Computed values

Calculations on CrCs₄P₂Te in No. 10 with r²SCAN+rVV10 yield a magnetic moment per atom of 0.00 μB per atom.
Calculations on CaLaO₄N in No. 8 with HSE06 yield a magnetic moment per atom of 0.00 μB per atom.
Calculations on SrSiF₆ in No. 166 with r²SCAN+rVV10 yield a magnetic moment per atom of 0.00 μB per atom.
Calculations on OsMg₃H₆ in No. 194 with r²SCAN yield a magnetic moment per atom of 0.00 μB per atom.
Calculations on PaThCsSe₅ in No. 38 with r²SCAN+rVV10 yield a magnetic moment per atom of 0.00 μB per atom.
With r²SCAN+rVV10, we obtain for Al2Si3O8(OH)2·H2O in P1 a magnetic moment per atom of 0.00 μB per atom.
With r²SCAN+U, we obtain for Cr₃O₅ in No. 2 a magnetic moment per atom of 0.00 μB per atom.
Calculations on ScLiS₂ in No. 164 with r²SCAN yield a magnetic moment per atom of 0.00 μB per atom.
With r²SCAN, we obtain for Li4CaAs2 in R-3m a magnetic moment per atom of 0.00 μB per atom.
With PBE, we obtain for LuSF in No. 164 a magnetic moment per atom of 0.00 μB per atom.
With PBE, we obtain for BiCa₃ in No. 194 a magnetic moment per atom of 0.00 μB per atom.
With r²SCAN+rVV10, we obtain for Co3(AsO4)2 in R-3m a magnetic moment per atom of 0.00 μB per atom.
Calculations on PdSeS in No. 29 with vdW-DF3-opt2 yield a magnetic moment per atom of 0.00 μB per atom.
Calculations on Ba2Ca3Gd2Te8 in P2 with r²SCAN+rVV10 yield a magnetic moment per atom of 0.00 μB per atom.
With PBE, we obtain for Eu2Zn2As3 in C2/m a magnetic moment per atom of 1.98 μB per atom.
Calculations on NiNa₃O₄ in No. 31 with r²SCAN yield a magnetic moment per atom of 0.62 μB per atom.
With r²SCAN, we obtain for TlAsF₆ in No. 148 a magnetic moment per atom of 0.00 μB per atom.
With r²SCAN+rVV10, we obtain for MgRbSiSe₃ in No. 8 a magnetic moment per atom of 0.00 μB per atom.
With PBE, we obtain for NiSc₂Si₂ in No. 71 a magnetic moment per atom of 0.00 μB per atom.
Calculations on Co₄KS₄ in No. 87 with r²SCAN yield a magnetic moment per atom of 0.00 μB per atom.
Calculations on Cs2KMoF6 in Fm-3m with r²SCAN (remark: the magnetic order is undecided) yield a magnetic moment per atom of 0.00 μB per atom.
Calculations on CuOs₃Ta₆ in No. 123 with PBE yield a magnetic moment per atom of 0.00 μB per atom.
With r²SCAN, we obtain for Ca2FeOsO6 in P21/m a magnetic moment per atom of 0.00 μB per atom.
Calculations on WOCl₄ in No. 79 with r²SCAN yield a magnetic moment per atom of 0.00 μB per atom.